Compound & Space group & System & Functional & Cell volume per atom [Å³ per atom] \\
\hline
ZnPd$_{3}$ & Pm$\bar{3}$m & (001) in-plane biaxial strain of -0.75% & WC & 14.3 \\